Within r²SCAN+rVV10, Au2SiS3 (space group P21/c) is found to have an E_form of -0.32 eV/atom.

The H interstitial (H_i) in Nb2TeSe3I4 (space group P1) was studied in r²SCAN+rVV10, against HSE06's band edges, where its depth of the donor charge transition level from the CBM equals 1.37 eV, its acceptor level position above Ev equals 0.76 eV, its ionisation energy of the defect's deepest level with respect to the closer band edge equals 0.76 eV and its H⁺ interstitial formation energy at the top of the valence band (chemical potential from H2 gas) equals 1.30 eV.

Within r²SCAN+rVV10, V9Te8 (space group P1) is found to have a maximum on-site magnetic moment of 2.15 Bohr magnetons and a magnetisation μ0M of 0.00 T.

Ti3SiO(130) surface (space group Cmcm) was studied in r²SCAN, where its surface energy σ equals 1.58 J/m².